Nd₃NbO₇ [C222₁]; r2SCAN meta-GGA; ρ: 6.54 g cm⁻³; E_hull (compound itself excluded from the hull): -15 meV per atom
YPt₃H₄ [P6₃/mmc]; r2SCAN meta-GGA; total magnetic moment per atom: 0.00 μ_B/atom